First-principles data

Sc-doped polar orthorhombic Hf0.5Zr0.5O2 (Pca2₁) with Sc on 6.25% of cation sites and charge-compensating vacancies on 1.56% of O sites, (001) epitaxial film, biaxial strain of -3%, alloy modelled by one Hf15Zr15Sc2O63 SQS, spatially uniform switching by oxygen transit through the metal planes, via Pbcm
functional: PBEsol
remark: not checked against measurements
ΔEsw (switching barrier): 105.5 meV per formula unit
ΔE between final and initial polarization states, E_final − E_initial, with dopants kept on their original sites: 2.2 meV per formula unit
spontaneous polarization Ps (half the switched charge along c): 65.5 μC/cm²

Y-doped polar orthorhombic ZrO2 (Pca2₁) with Y on 6.25% of cation sites and charge-compensating vacancies on 1.56% of O sites, film orientation (111), biaxial strain 0%, one Zr30Y2O63 SQS, switching path: uniform, via tetragonal
functional: HSE06 on r2SCAN+rVV10 geometries
remark: not checked against measurements
ΔEsw (switching barrier): 31.6 meV per formula unit

Y-doped, O-deficient Pca2_1 Hf0.5Zr0.5O2 with Y on 6.25% of cation sites and O vacancies on 1.56% (charge-compensating) plus 1.56% (uncompensated) of the O sites, fully relaxed, one Hf15Zr15Y2O62 SQS, lowest unconstrained polarization switching pathway found for 32 f.u.
functional: HSE06 on r2SCAN+rVV10 geometries
remark: not checked against measurements; its saddle is one of uniform reversal; a path that begins at a vacancy wasn't tried
ΔEsw (switching barrier): 30.8 meV per formula unit

wurtzite GaN in which Be replaces 6.25% of the cations and 2.08% of the N sites are left vacant for charge compensation, 0 GPa, one Ga45Be3N47 quasirandom supercell, spatially uniform +P to −P switching through P6_3/mmc
functional: r2SCAN+rVV10
remark: not checked against measurements
ΔEsw (switching barrier): 446.6 meV per formula unit
ΔE between final and initial polarization states, E_final − E_initial, with dopants kept on their original sites: 19.5 meV per formula unit
spontaneous polarization Ps (half the switched charge along c): 133.2 μC/cm²